First-principles data

Task: estimate the PBEsol result for a P substitutional on N in β-Si3N4 (6h N site, charge +1, 1 unpaired electron) (remark: its small supercell probably lowers the symmetry; rough, as an atom is too loosely held to be harmonic).
Answer: P–Si stretching force constant for the 2 nearest Si neighbors 16.7 eV/Å² and P–Si bond-stretching force constant k (3rd closest Si atom) 10.5 eV/Å²